r²SCAN gives rhombohedral Sc4RuPd2In in R-3m (remark: metallic, and in good metals electrons carry most of the heat) a Pugh's ratio B/G of 2.91, a longitudinal sound velocity vL of 4.84 km s⁻¹, a shear-wave speed cs of 2.35 km s⁻¹, a Debye sound velocity vD of 2.64 km s⁻¹, a Debye temperature (ΘD) of 297 K and a minimum lattice thermal conductivity of 0.76 W/m-K. r²SCAN gives Ti2V4Zn3N3 in C2/c a computed band gap of 0.0 eV. r²SCAN+rVV10 predicts that orthorhombic Sc4ZrSb5 in Immm has a density of states at the Fermi level with spin-orbit coupling of 0.26 per eV per atom. r²SCAN+rVV10 gives cubic cesium hexaiodohafnate in Fm-3m a rate of change of the band gap with pressure of -102 meV/GPa, a computed hydrostatic deformation potential of the gap (dE_g/dlnV) of 1.42 eV, a computed direct band gap deformation potential ∂Eg,dir/∂ln V of 1.49 eV and a bulk modulus −V(∂P/∂V) of 13.9 GPa.